crystal	symmetry	case	functional	energy of substitution [eV]
InAg₂	P6̄m2	In-site Zn (ZnIn) (site 1 of 3), site fraction 1/16	r2SCAN meta-GGA	-0.1
TaAs	I41md	Pt substituting for Ta, 1 in 18	r2SCAN meta-GGA	2.8